With r2SCAN, we obtain for Sc5Zr2 [C2/c, #15] a largest on-site spin moment (sphere-integrated) of 0.26 μB. Calculations on Tl4PbPu3O12 [Im-3m, #229] with r²SCAN+U yield a largest on-site spin moment (sphere-integrated) of 1.97 μB. Calculations on LuCrO2 [P2/c] with r²SCAN+U yield a largest on-site spin moment (sphere-integrated) of 3.11 μB. With r²SCAN+U, we obtain for Sr3Co2TaO9 [C2, #5] a largest on-site spin moment (sphere-integrated) of 2.64 μB and an altermagnetic stabilisation energy, min E_other − min EAM of -162 meV per magnetic atom. Calculations on NiCoO3 [P-1, #2] with r²SCAN+U yield a largest on-site spin moment (sphere-integrated) of 1.61 μB. Calculations on CaMnRuAs2 [I-4m2, #119] with r2SCAN yield a largest on-site spin moment (sphere-integrated) of 3.43 μB. With r²SCAN+U+rVV10, we obtain for In4VCl6 [P4/mnc, #128] a largest on-site spin moment (sphere-integrated) of 2.48 μB, a mean spin-splitting energy over the uppermost 1 eV of the occupied bands of 0.014 eV, a mean spin splitting ⟨ΔEs⟩ of the empty bands (lowest 1 eV) of 0.011 eV and an altermagnetic stabilisation energy, min E_other − min EAM of 0.2 meV per magnetic atom. Calculations on HfCo6Ga5 [Cmmm] with r2SCAN yield a largest on-site spin moment (sphere-integrated) of 0.91 μB. Calculations on KLi6IrO6 [R-3m, #166] with r2SCAN yield a largest on-site spin moment (sphere-integrated) of 0.89 μB. Calculations on KMo2O2Cl6 [C2/m, #12] with r²SCAN+U+rVV10 yield a largest on-site spin moment (sphere-integrated) of 0.85 μB. Calculations on MnInTaO6 [P42nm, #102] with r²SCAN+U yield a largest on-site spin moment (sphere-integrated) of 2.63 μB and an altermagnetic stabilisation energy, min E_other − min EAM of -9.1 meV per magnetic atom. Calculations on AlTiO3 [P1, #1] with r²SCAN+U yield a largest on-site spin moment (sphere-integrated) of 0.68 μB.